DFT results

GGA-PBEsol run on theta-TaN (P-6m2), Pt on Ta's site (remark: not checked against measurements) finished: P_min, lowest principal value of the elastic dipole tensor P_ij (P > 0 for expansion) = 0.6 eV, median of the three elastic dipole tensor eigenvalues (positive when the crystal tends to expand) = 5.8 eV, largest principal value of the elastic dipole tensor (positive for lattice expansion) = 5.8 eV
r²SCAN run on beta-gallium oxide (C2/m, #12), Mo substituting for Ga (Mo_Ga), most favourable atomic arrangement for each defect charge (remark: the supercell may bias an open shell's anisotropy; not checked against measurements) finished: lowest principal elastic dipole moment at charge +1 and E_F = E_v (positive sign: defect expands the lattice) = 4.2 eV, middle principal elastic dipole moment at charge +1, Fermi level at VBM (sign convention: positive expands the crystal) = 5.3 eV, maximum eigenvalue of the elastic dipole tensor P_ij for q = +1 and E_F = E_VBM (positive = expansive) = 8.0 eV
HSE run on orthorhombic hafnium oxide (Pca2_1, #29), Ti–O defect pair (Ti_Hf–O_i), most favourable atomic arrangement for each defect charge (remark: not checked against measurements) finished: lowest principal elastic dipole moment at charge +2 and E_F = E_v (positive sign: defect expands the lattice) = -4.2 eV, middle principal elastic dipole moment at charge +2, Fermi level at VBM (sign convention: positive expands the crystal) = 0.5 eV, maximum eigenvalue of the elastic dipole tensor P_ij for q = +2 and E_F = E_VBM (positive = expansive) = 15.3 eV
r²SCAN run on aluminum nitride, C substituting for N (C_N), most favourable atomic arrangement for each defect charge (remark: not checked against measurements) finished: lowest principal elastic dipole moment at charge -1 and E_F = E_v (positive sign: defect expands the lattice) = -0.9 eV, middle principal elastic dipole moment at charge -1, Fermi level at VBM (sign convention: positive expands the crystal) = 9.6 eV, maximum eigenvalue of the elastic dipole tensor P_ij for q = -1 and E_F = E_VBM (positive = expansive) = 9.6 eV
HSE run on cassiterite (tin dioxide), C substituting for O (C_O), most favourable atomic arrangement for each defect charge (remark: not checked against measurements) finished: lowest principal elastic dipole moment at charge +2 and E_F = E_v (positive sign: defect expands the lattice) = 1.1 eV, middle principal elastic dipole moment at charge +2, Fermi level at VBM (sign convention: positive expands the crystal) = 8.0 eV, maximum eigenvalue of the elastic dipole tensor P_ij for q = +2 and E_F = E_VBM (positive = expansive) = 20.9 eV
DD-r2SCAN run on tetragonal hafnium silicate (I4_1/amd, #141), Si vacancy (V_Si), most favourable atomic arrangement for each defect charge (remark: a doubtful state; not checked against measurements) finished: lowest principal elastic dipole moment at charge -4 and E_F = E_v (positive sign: defect expands the lattice) = 5.8 eV, middle principal elastic dipole moment at charge -4, Fermi level at VBM (sign convention: positive expands the crystal) = 7.1 eV, maximum eigenvalue of the elastic dipole tensor P_ij for q = -4 and E_F = E_VBM (positive = expansive) = 21.6 eV
HSE run on 4H-silicon carbide, O interstitial defect (O_i), most favourable atomic arrangement for each defect charge (remark: not checked against measurements) finished: minimum principal component of the elastic dipole tensor for q = 0 (positive = expansive) = 3.0 eV, median of the three elastic dipole tensor eigenvalues for the defect with charge 0 (positive when the crystal tends to expand) = 7.9 eV, largest eigenvalue of the defect force-dipole tensor at charge 0 (positive when the defect expands the lattice) = 31.6 eV
DD-r2SCAN run on silicon, B–Fe defect pair (B_Si–Fe_i), most favourable atomic arrangement for each defect charge finished: lowest principal elastic dipole moment at charge +1 and E_F = E_v (positive sign: defect expands the lattice) = -8.9 eV, middle principal elastic dipole moment at charge +1, Fermi level at VBM (sign convention: positive expands the crystal) = -5.6 eV, maximum eigenvalue of the elastic dipole tensor P_ij for q = +1 and E_F = E_VBM (positive = expansive) = -5.0 eV